Calculated properties

r2SCAN+D3(BJ) predicts that AlGaSTe [#156] (biaxially strained by -0.8% in the (0001) plane) has an energy relative to the unstrained structure of 1.283 meV atom⁻¹ and an average in-plane stress (σxx + σyy)/2 (tensile > 0) of -0.951 GPa.
optB88-vdW predicts that thallium hexafluorophosphate [#166] (biaxially strained by +0.8% in the (0001) plane) has an energy relative to the unstrained structure of 0.336 meV atom⁻¹ and an average in-plane stress (σxx + σyy)/2 (tensile > 0) of 0.564 GPa.
PET-OMAD-S (machine-learned potential) gives Mg₃SeTe₃Zn [#8] (biaxially strained by -0.75% in the (100) plane) an energy relative to the unstrained structure of 0.731 meV atom⁻¹ and an average in-plane stress (σxx + σyy)/2 (tensile > 0) of -0.532 GPa.
r2SCAN+rVV10 gives CuLa₃Se₇Sn [#173] (uniaxial strain ε = -1.5% along [11-20]) an energy relative to the unstrained structure of 1.314 meV atom⁻¹ and a uniaxial stress σ (positive in tension) of -1.028 GPa.
PET-MAD-S 1.6 (machine-learned potential) gives NbTi5C6 [P-3m1] (+1.5% uniaxial strain along [0001]) an energy relative to the unstrained structure of 2.766 meV atom⁻¹ and a uniaxial stress σ (positive in tension) of 5.823 GPa.
GGA-PBEsol gives ordered SnS₀.₄Te₀.₆ [#8] (biaxially strained by +2% in the (001) plane) an energy relative to the unstrained structure of 3.926 meV atom⁻¹ and an average in-plane stress (σxx + σyy)/2 (tensile > 0) of 1.066 GPa.
PET-MAD-S 1.6+D3(BJ) (machine-learned potential) predicts that GeLi₂Se₃ [#44] (biaxially strained by +2% in the (001) plane) has an energy relative to the unstrained structure of 2.454 meV atom⁻¹ and an average in-plane stress (σxx + σyy)/2 (tensile > 0) of 0.826 GPa.
PET-OMat-S (machine-learned potential) predicts that Al₃Ru₂ [#139] (uniaxial strain ε = +1% along [100]) has an energy relative to the unstrained structure of 0.861 meV atom⁻¹ and a uniaxial stress σ (positive in tension) of 2.039 GPa.
PET-OMAD-S (machine-learned potential) predicts that ScGaAl2N4 [Pmm2] (+2% biaxial strain in the (001) plane, other dimensions held) has an energy relative to the unstrained structure of 10.66 meV atom⁻¹ and an average in-plane stress (σxx + σyy)/2 (tensile > 0) of 7.079 GPa.
SCAN+rVV10 predicts that γ-P3N5 [Imm2] (-3% uniaxial strain along [100]) has an energy relative to the unstrained structure of 24.95 meV atom⁻¹ and a uniaxial stress σ (positive in tension) of -29.63 GPa.
GGA-PBEsol gives BrTeTl₃ [#12] (biaxially strained by +1.5% in the (100) plane) an energy relative to the unstrained structure of 0.821 meV atom⁻¹ and an average in-plane stress (σxx + σyy)/2 (tensile > 0) of 0.229 GPa.
GGA-PBEsol predicts that ordered Mg₀.₂₅Zn₀.₇₅O [#121] (uniaxial strain ε = +0.5% along [100]) has an energy relative to the unstrained structure of 0.031 meV atom⁻¹ and a uniaxial stress σ (positive in tension) of 0.278 GPa.